Calculated properties

Ru in P6₃/mmc, isolated 1.17 nm thick (101̄0) slab, 10 atomic layers, both faces Ru-terminated and cut 0.78 Å above the next layer, with 8.7 F atoms/nm² adsorbed in an ordered layer on the top face by RPBE on rescaled r2SCAN geometries (remark: not checked against measurements) -> fluorine adsorption energy ΔE_ads per adatom (referenced to ½ F₂, negative if favorable, without zero-point correction) -2.81 eV
Ag in Fm3̄m, isolated 1.19 nm thick (111) slab, 5 atomic layers, with 6.9 F atoms/nm² adsorbed in an ordered layer on the top face by RPBE on rescaled r2SCAN geometries (remark: not checked against measurements) -> fluorine adsorption energy ΔE_ads per adatom (referenced to ½ F₂, negative if favorable, without zero-point correction) -2.22 eV
NbAs in I41md, free-standing 0.69 nm thick (100) film, 4 atomic layers, with 2.4 F atoms/nm² adsorbed in an ordered layer on the top face by PBEsol on rescaled r2SCAN geometries (remark: not checked against measurements) -> fluorine adsorption energy ΔE_ads per adatom (referenced to ½ F₂, negative if favorable, without zero-point correction) -4.94 eV